Calculated properties

ZnInGaO4 (R3m), Mg on In's site, ordered model, charge +1 / PBEsol / interatomic distance r(Mg–O) to the 6th closest O atom 2.18 angstrom / spring constant along the line from magnesium to the 6th closest oxygen atom 0.4 eV/Å²
beta-gallium oxide (#12), Mg incorporated on the Ga sublattice, octahedral Ga site, -1 charge state / PBEsol / distance from Mg to each of its 5th through 6th closest O neighbors 2.14 angstrom / bond-stretching force constant k between Mg and its 5th through 6th closest O atoms 1.3 eV/Å²
alpha-Al2O3 (R-3c), Mg on Al's site, charge -1 / PBEsol / Mg–O interatomic distance (3 closest O neighbours) 1.95 angstrom / longitudinal force constant Φ$_{L}$(Mg–O) for the 3 O atoms nearest to Mg 6.6 eV/Å² / distance from Mg to each of its 4th through 6th closest O neighbors 2.09 angstrom / bond-stretching force constant k between Mg and its 4th through 6th closest O atoms 1.7 eV/Å²
bixbyite indium oxide (#206), Mg incorporated on the In sublattice, -1 charge state, on the C2 indium site / PBEsol / Mg–O interatomic distance (2 closest O neighbours) 2.09 angstrom / longitudinal force constant Φ$_{L}$(Mg–O) for the 2 O atoms nearest to Mg 2.0 eV/Å² / Mg–O distance (3rd to 4th nearest O atoms) 2.18 angstrom / spring constant for stretching between magnesium and the 3rd to 4th closest oxygen atoms 0.4 eV/Å² / distance from Mg to each of its 5th through 6th closest O neighbors 2.20 angstrom / bond-stretching force constant k between Mg and its 5th through 6th closest O atoms 0.3 eV/Å²
monoclinic hafnium oxide (#14), Mg incorporated on the Hf sublattice, q = -2 / PBEsol / nearest-neighbor Mg–O distance 2.02 angstrom / k$_{stretch}$(Mg–O) for the nearest O 3.3 eV/Å² / d(Mg–O) for the 2nd closest O atom 2.07 angstrom / radial Mg–O force constant k$_{r}$ (2nd closest neighbouring O atom) 1.9 eV/Å² / d(Mg–O) for the 3rd nearest O atom 2.14 angstrom / spring constant for stretching between magnesium and the 3rd closest oxygen atom 0.7 eV/Å²
baddeleyite (zirconia), Mg incorporated on the Zr sublattice, q = -2 / HSE06 / interatomic distance r(Mg–O) to the 7th closest O atom 2.48 angstrom / spring constant along the line from magnesium to the 7th closest oxygen atom -1.7 eV/Å²
MgO (magnesium oxide) / HSE06 / Mg–O interatomic distance (6 closest O neighbours) 2.10 angstrom / longitudinal force constant Φ$_{L}$(Mg–O) for the 6 O atoms nearest to Mg 1.3 eV/Å²